Relaxed structures from a DFT study of As on P's site at the P core of the 90° Shockley partial in InP (F-43m)

They can include metastable forms and reference structures, such as a clean host or a free molecule. Learned potentials proposed many of the starting structures, and made any amorphous part.

The defect in the dipole's cell (AsIn288P287, charge -2), relaxed in r2SCAN:
576
Lattice="20.4103 -20.5032 0.021 22.9027 20.5032 -0.0398 0 0 16.707" pbc="T T T"
P 21.237 -17.519 0.046
In 23.627 -16.656 0.034
P 16.284 -14.088 0.034
P 23.519 -14.096 0.017
In 18.702 -13.239 0.026
P 11.415 -10.666 0.037
P 18.675 -10.675 0.016
In 13.84 -9.802 0.013
In 21.089 -9.823 0.006
P 21.134 -7.262 0
In 8.95 -6.369 0.028
In 16.328 -6.397 0.002
In 30.703 -6.441 -0.004
P 37.694 -3.917 0.009
P 8.853 -3.814 0.029
In 3.974 -2.986 0.036
P 39.791 -0.446 -0.004
In 8.193 0.403 0.046
P 36.891 2.939 0.033
In 39.302 3.851 0.015
P 17.444 6.449 -0.011
P 24.598 6.424 -0.016
P 31.886 6.357 0.024
In 19.834 7.293 -0.014
In 27.023 7.265 -0.011
In 34.31 7.25 0.01
P 19.838 9.843 -0.002
P 27.052 9.827 -0.005
In 15.045 10.638 0.009
In 22.237 10.694 -0.006
In 29.473 10.683 0.006
P 22.186 13.247 0.004
P 29.439 13.246 -0.004
In 17.392 14.044 -0.005
In 24.59 14.1 -0.002
P 24.468 16.654 0.001
In 19.644 17.499 -0.001
P 3.59 -0.444 0.112
In 1.181 0.434 0.082
In 31.887 3.77 0.062
P 15.006 13.181 0.052
In 33.19 -3.135 0.206
In 14.546 0.594 0.194
As 33.907 -0.597 0.823
In 12.06 0.594 1.467
P 36.047 -0.614 1.846
P 12.751 -3.72 1.936
P 29.976 -0.492 1.929
In 12.67 -6.299 2.041
P 27.213 -3.866 2.044
In 29.613 -3.039 2.045
P 22.932 -0.426 2.038
In 25.376 0.446 1.956
P 11.431 3.037 2.015
P 25.708 2.993 2.04
In 28.17 3.815 2.042
In 6.763 3.895 2.044
In 13.793 3.941 2.042
In 9.07 7.278 2.027
P 17.633 -17.508 2.136
In 20.039 -16.651 2.13
P 19.915 -14.094 2.113
P 27.088 -14.062 2.072
In 15.026 -13.273 2.121
In 22.319 -13.243 2.103
P 15.033 -10.689 2.108
P 22.284 -10.685 2.092
P 29.45 -10.685 2.068
In 31.862 -9.904 2.072
In 10.214 -9.764 2.129
In 17.459 -9.828 2.105
In 24.683 -9.823 2.086
P 31.845 -7.371 2.068
P 17.511 -7.259 2.103
P 24.714 -7.268 2.076
P 10.23 -7.176 2.116
In 19.936 -6.406 2.089
In 27.116 -6.423 2.066
P 5.231 -3.822 2.135
P 20.087 -3.844 2.087
In 36.525 -3.128 2.121
In 22.511 -2.966 2.059
In 15.276 -2.928 2.061
P 15.906 -0.442 2.115
In 18.275 0.43 2.101
In 40.862 0.442 2.114
P 4.403 2.975 2.097
P 18.509 2.987 2.074
In 35.547 3.705 2.106
In 20.901 3.863 2.073
P 35.505 6.313 2.089
P 21.004 6.42 2.079
P 28.244 6.388 2.068
P 13.846 6.474 2.071
In 30.678 7.242 2.113
In 16.25 7.269 2.079
In 23.408 7.282 2.079
P 16.246 9.81 2.095
P 23.436 9.84 2.087
P 30.704 9.824 2.095
In 18.633 10.679 2.091
In 25.848 10.695 2.087
P 18.576 13.228 2.103
P 25.813 13.255 2.091
In 20.965 14.092 2.092
In 28.229 14.121 2.093
P 20.833 16.645 2.097
In 23.222 17.509 2.084
P 22.863 20.057 2.092
In 34.231 -6.549 2.195
In 7.652 -2.92 2.16
In 4.816 0.431 2.175
P 33.016 2.901 2.219
P 34.173 -4.02 2.34
P 7.265 -0.379 2.273
In 32.264 0.443 2.58
P 12.325 -0.421 3.858
In 28.794 0.417 3.991
P 30.621 -4.088 4.112
P 23.663 -3.851 4.146
In 26.068 -2.99 4.126
In 11.645 -2.886 4.097
P 26.408 -0.443 4.1
P 39.578 -0.438 4.126
In 37.088 0.408 4.128
P 14.928 2.973 4.117
In 10.273 3.934 4.117
In 24.512 3.853 4.139
P 10.262 6.474 4.116
P 21.233 -17.522 4.217
In 23.63 -16.665 4.206
P 16.273 -14.108 4.204
P 23.507 -14.11 4.192
In 18.691 -13.254 4.198
In 25.901 -13.257 4.177
P 11.419 -10.68 4.208
P 18.671 -10.691 4.188
P 25.849 -10.705 4.172
In 28.247 -9.88 4.16
In 13.832 -9.772 4.188
In 21.083 -9.836 4.18
P 21.129 -7.277 4.172
P 28.237 -7.341 4.156
P 13.858 -7.185 4.162
In 30.653 -6.606 4.16
In 16.307 -6.367 4.188
In 23.533 -6.407 4.16
In 9.032 -6.243 4.21
P 37.673 -3.884 4.25
P 16.427 -3.803 4.191
P 9.071 -3.637 4.216
In 3.937 -2.993 4.21
In 18.893 -2.964 4.172
P 3.546 -0.449 4.203
P 19.357 -0.433 4.227
In 1.134 0.427 4.204
In 14.72 0.401 4.192
In 21.788 0.439 4.162
P 29.35 2.939 4.154
P 22.089 2.99 4.153
P 36.85 2.964 4.181
P 7.884 3.1 4.153
In 17.315 3.838 4.155
In 39.282 3.83 4.171
P 17.41 6.396 4.17
P 24.62 6.416 4.157
P 31.87 6.375 4.228
In 34.312 7.232 4.183
In 12.659 7.284 4.16
In 19.802 7.265 4.168
In 27.043 7.272 4.159
P 12.643 9.819 4.158
P 19.82 9.821 4.18
P 27.083 9.843 4.168
In 15.053 10.611 4.194
In 22.219 10.684 4.175
In 29.505 10.726 4.18
P 15.025 13.141 4.24
P 22.167 13.24 4.182
P 29.511 13.309 4.173
In 17.382 14.07 4.201
In 24.57 14.093 4.175
P 24.437 16.648 4.176
In 19.617 17.523 4.176
In 31.841 3.799 4.296
In 32.917 -3.144 4.401
In 8.378 0.585 4.4
P 32.183 -0.656 4.949
In 10.859 0.588 5.663
P 30.143 -0.67 5.87
In 27.092 -6.462 6.246
P 20.095 -3.851 6.248
P 27.15 -3.911 6.223
In 29.55 -3.163 6.186
In 22.519 -2.979 6.244
P 22.94 -0.44 6.248
In 40.788 0.422 6.239
In 25.348 0.453 6.231
P 11.442 3.037 6.181
P 18.487 2.98 6.247
P 25.692 2.998 6.238
In 20.894 3.845 6.238
In 28.141 3.84 6.229
In 13.83 3.861 6.221
P 13.841 6.415 6.232
P 21.001 6.406 6.25
In 9.068 7.268 6.217
In 23.407 7.266 6.244
P 22.841 20.073 6.241
P 17.598 -17.52 6.304
In 20.011 -16.67 6.299
P 19.898 -14.109 6.29
P 27.083 -14.074 6.278
In 22.304 -13.259 6.28
In 15.065 -13.235 6.296
P 15.049 -10.662 6.272
P 22.268 -10.699 6.272
P 29.445 -10.693 6.251
In 31.852 -9.887 6.271
In 10.22 -9.776 6.299
In 17.473 -9.821 6.276
In 24.667 -9.839 6.256
P 31.831 -7.357 6.273
P 17.523 -7.259 6.262
P 24.689 -7.286 6.252
P 10.232 -7.186 6.294
In 34.223 -6.527 6.332
In 19.946 -6.407 6.26
In 12.67 -6.304 6.275
P 5.206 -3.85 6.283
P 12.742 -3.718 6.278
In 36.444 -2.987 6.318
In 7.615 -2.926 6.28
In 15.246 -2.912 6.303
P 36.056 -0.451 6.252
P 7.004 -0.437 6.327
In 4.637 0.42 6.319
In 18.12 0.434 6.302
P 4.388 2.978 6.279
In 35.632 3.822 6.308
In 6.76 3.881 6.268
P 28.238 6.405 6.255
P 35.553 6.395 6.273
In 16.233 7.256 6.262
In 30.67 7.262 6.309
P 16.24 9.801 6.288
P 23.434 9.826 6.256
P 30.701 9.838 6.277
In 18.625 10.68 6.269
In 25.846 10.678 6.255
P 18.571 13.231 6.29
P 25.803 13.237 6.256
In 20.956 14.107 6.267
In 28.217 14.1 6.254
P 20.82 16.662 6.269
In 23.208 17.524 6.26
P 34.146 -4.005 6.413
P 15.66 -0.376 6.417
P 33.193 2.971 6.363
In 33.634 0.457 6.7
P 10.583 -0.439 8.036
In 29.162 0.4 8.143
P 26.642 -0.442 8.228
P 25.854 -10.674 8.347
In 28.258 -9.852 8.337
P 28.257 -7.311 8.337
P 13.891 -7.235 8.339
In 23.538 -6.403 8.345
P 30.657 -3.967 8.315
P 16.48 -3.844 8.347
P 23.682 -3.843 8.334
In 18.925 -2.987 8.345
In 26.093 -2.965 8.319
In 11.271 -2.908 8.269
P 19.361 -0.452 8.338
In 21.765 0.441 8.319
P 7.94 2.978 8.334
P 22.074 2.991 8.331
P 29.406 2.954 8.284
P 15.008 3.107 8.333
In 10.299 3.893 8.28
In 17.382 3.906 8.341
In 24.496 3.86 8.326
P 10.259 6.439 8.299
P 17.445 6.448 8.348
P 24.602 6.417 8.339
In 12.66 7.254 8.319
In 19.833 7.295 8.34
In 27.027 7.258 8.347
P 12.65 9.792 8.326
P 27.055 9.821 8.35
In 22.235 10.699 8.343
P 22.181 13.253 8.348
In 24.584 14.104 8.344
P 24.458 16.658 8.338
P 21.22 -17.526 8.386
In 23.613 -16.667 8.381
P 16.275 -14.104 8.387
P 23.506 -14.108 8.368
In 18.69 -13.249 8.381
In 25.888 -13.218 8.351
P 11.418 -10.681 8.393
P 18.669 -10.683 8.369
In 13.84 -9.808 8.369
In 21.083 -9.83 8.361
P 21.128 -7.268 8.355
In 30.657 -6.498 8.353
In 8.951 -6.371 8.383
In 16.33 -6.399 8.356
P 37.632 -3.855 8.408
P 8.854 -3.816 8.383
In 3.965 -2.983 8.379
P 3.554 -0.444 8.44
P 39.674 -0.436 8.352
In 37.196 0.34 8.437
In 1.129 0.422 8.382
In 8.195 0.403 8.398
P 36.863 2.927 8.378
In 31.892 3.763 8.44
In 39.268 3.827 8.365
P 31.888 6.352 8.388
In 34.318 7.229 8.378
P 19.838 9.844 8.352
In 15.039 10.653 8.371
In 29.474 10.681 8.368
P 14.989 13.194 8.419
P 29.44 13.244 8.352
In 17.356 14.105 8.367
In 19.593 17.523 8.356
In 33.007 -3.063 8.489
In 14.546 0.596 8.548
P 33.658 -0.704 8.879
In 12.06 0.596 9.822
P 12.752 -3.723 10.29
P 29.973 -0.51 10.348
In 25.401 0.434 10.319
P 27.088 -14.063 10.424
P 22.28 -10.69 10.447
P 29.454 -10.682 10.421
In 31.867 -9.887 10.429
In 24.678 -9.829 10.441
P 31.854 -7.357 10.422
P 24.705 -7.275 10.433
In 19.938 -6.406 10.445
In 27.106 -6.431 10.424
In 12.67 -6.302 10.394
P 27.194 -3.878 10.412
P 20.093 -3.845 10.445
In 22.519 -2.968 10.42
In 29.592 -3.044 10.407
In 15.277 -2.93 10.413
P 22.948 -0.428 10.397
In 40.87 0.43 10.426
P 4.398 2.974 10.443
P 11.431 3.039 10.371
P 18.51 2.985 10.428
P 25.716 2.985 10.397
In 28.181 3.803 10.399
In 6.76 3.894 10.395
In 13.792 3.945 10.397
In 20.902 3.86 10.424
P 21.005 6.417 10.429
P 28.249 6.379 10.424
P 13.845 6.477 10.427
In 9.071 7.282 10.381
In 16.248 7.276 10.435
In 23.408 7.282 10.428
P 23.436 9.841 10.434
In 18.63 10.689 10.438
In 25.848 10.697 10.436
P 18.573 13.237 10.441
P 25.811 13.258 10.437
In 20.961 14.099 10.435
In 28.227 14.125 10.443
P 20.832 16.647 10.427
In 23.217 17.51 10.424
P 22.876 20.058 10.422
P 17.622 -17.516 10.482
In 20.025 -16.66 10.476
P 19.914 -14.1 10.464
In 15.023 -13.282 10.478
In 22.316 -13.249 10.456
P 15.034 -10.695 10.463
In 10.217 -9.771 10.482
In 17.458 -9.829 10.459
P 17.512 -7.26 10.458
P 10.23 -7.182 10.469
In 34.22 -6.444 10.54
P 5.226 -3.818 10.479
In 7.648 -2.918 10.509
In 36.487 -2.88 10.503
P 15.905 -0.443 10.467
P 36.035 -0.4 10.55
In 4.798 0.428 10.504
In 18.276 0.428 10.451
In 35.577 3.654 10.492
P 35.514 6.284 10.453
In 30.686 7.228 10.481
P 16.244 9.818 10.45
P 30.707 9.815 10.454
P 34.154 -3.917 10.617
P 7.252 -0.378 10.618
P 33.052 2.837 10.558
In 32.383 0.317 10.768
P 12.323 -0.422 12.211
In 11.643 -2.886 12.448
In 28.816 0.421 12.38
In 37.426 0.41 12.441
P 23.511 -14.109 12.544
In 25.905 -13.253 12.529
P 18.681 -10.679 12.543
P 25.856 -10.701 12.525
In 28.254 -9.872 12.512
In 13.832 -9.774 12.539
In 21.092 -9.828 12.535
P 21.135 -7.27 12.529
P 28.248 -7.333 12.511
P 13.857 -7.186 12.515
In 30.662 -6.585 12.51
In 16.306 -6.367 12.541
In 23.539 -6.402 12.519
P 30.647 -4.069 12.47
P 37.702 -3.868 12.541
P 16.426 -3.803 12.544
P 23.673 -3.847 12.512
In 18.892 -2.964 12.524
In 26.08 -2.988 12.5
P 3.559 -0.447 12.548
P 26.425 -0.442 12.476
In 1.151 0.431 12.535
In 14.718 0.4 12.544
In 21.786 0.439 12.509
P 29.362 2.941 12.516
P 14.927 2.973 12.469
P 22.089 2.991 12.505
P 7.882 3.103 12.506
In 17.314 3.837 12.506
In 10.272 3.939 12.47
In 24.511 3.855 12.488
In 39.308 3.854 12.534
P 17.41 6.395 12.521
P 24.618 6.419 12.507
P 10.263 6.48 12.471
In 34.317 7.223 12.529
In 12.66 7.294 12.514
In 19.803 7.263 12.515
In 27.041 7.276 12.505
P 12.647 9.83 12.514
P 19.823 9.818 12.52
P 27.08 9.847 12.518
In 15.05 10.646 12.54
In 22.22 10.685 12.522
In 29.504 10.729 12.531
P 22.17 13.239 12.524
P 29.508 13.312 12.524
In 17.39 14.094 12.536
In 24.572 14.095 12.523
P 24.44 16.648 12.517
In 19.658 17.52 12.532
P 21.231 -17.52 12.564
In 23.629 -16.665 12.556
P 16.297 -14.087 12.56
In 18.709 -13.239 12.551
P 11.42 -10.686 12.562
In 9.029 -6.241 12.559
P 9.067 -3.634 12.566
In 3.938 -2.991 12.557
P 19.356 -0.433 12.578
P 39.845 -0.436 12.576
P 36.912 2.962 12.577
In 31.878 3.732 12.632
P 31.887 6.329 12.583
P 15.024 13.181 12.57
In 32.952 -3.112 12.72
In 8.368 0.586 12.747
P 32.283 -0.623 13.342
In 10.853 0.588 14.011
P 30.222 -0.633 14.246
In 29.609 -3.12 14.544
P 36.257 -0.459 14.539
P 11.439 3.037 14.533
P 19.916 -14.093 14.645
P 27.088 -14.067 14.632
In 15.077 -13.222 14.643
In 22.321 -13.246 14.635
P 15.053 -10.652 14.626
P 22.283 -10.686 14.626
P 29.455 -10.679 14.604
In 31.86 -9.867 14.625
In 10.217 -9.772 14.646
In 17.478 -9.814 14.629
In 24.682 -9.825 14.61
P 17.525 -7.254 14.616
P 24.71 -7.271 14.608
P 31.852 -7.331 14.624
P 10.229 -7.183 14.645
In 19.947 -6.403 14.615
In 27.115 -6.443 14.6
In 12.668 -6.303 14.626
P 27.205 -3.89 14.589
P 5.203 -3.847 14.636
P 20.093 -3.848 14.604
P 12.739 -3.718 14.63
In 22.515 -2.975 14.599
In 36.531 -3.01 14.626
In 7.614 -2.924 14.633
P 22.927 -0.436 14.602
In 25.329 0.463 14.575
In 40.977 0.456 14.641
P 4.387 2.981 14.632
P 18.486 2.98 14.598
P 25.69 3.006 14.589
In 20.892 3.847 14.588
In 6.76 3.885 14.622
In 13.828 3.86 14.573
In 28.137 3.858 14.568
In 35.681 3.851 14.65
P 13.841 6.415 14.583
P 20.999 6.408 14.601
P 28.235 6.419 14.604
P 35.562 6.415 14.632
In 9.072 7.278 14.571
In 16.232 7.259 14.609
In 23.405 7.27 14.594
In 30.675 7.254 14.642
P 16.24 9.806 14.626
P 23.431 9.829 14.607
P 30.702 9.834 14.624
In 18.632 10.668 14.611
In 25.844 10.681 14.606
P 18.589 13.215 14.613
P 25.801 13.241 14.609
In 20.974 14.092 14.62
In 28.215 14.104 14.605
P 20.856 16.642 14.622
In 23.24 17.516 14.62
P 22.974 20.072 14.633
P 17.632 -17.506 14.672
In 20.037 -16.652 14.66
In 34.247 -6.505 14.678
P 34.204 -3.967 14.747
In 15.243 -2.912 14.654
P 7.003 -0.435 14.68
In 4.635 0.422 14.674
In 18.117 0.435 14.652
P 33.249 2.949 14.735
P 15.658 -0.376 14.768
In 33.922 0.465 14.993
P 10.581 -0.438 16.387
In 29.116 0.435 16.46
In 11.27 -2.906 16.622
P 26.619 -0.429 16.574
In 37.388 0.396 16.62
P 29.397 2.977 16.629
In 10.298 3.893 16.632
In 25.901 -13.201 16.705
P 25.874 -10.653 16.701
In 28.28 -9.822 16.69
P 28.3 -7.271 16.691
P 13.89 -7.231 16.692
In 23.544 -6.398 16.696
P 30.773 -3.883 16.677
P 16.476 -3.843 16.7
P 23.688 -3.837 16.684
In 18.918 -2.984 16.698
In 26.098 -2.958 16.662
P 19.352 -0.45 16.691
In 21.752 0.448 16.67
P 7.939 2.979 16.687
P 22.069 2.996 16.684
P 15.008 3.106 16.684
In 17.381 3.907 16.692
In 24.49 3.869 16.674
P 10.26 6.439 16.652
In 12.661 7.251 16.67
P 12.652 9.79 16.676
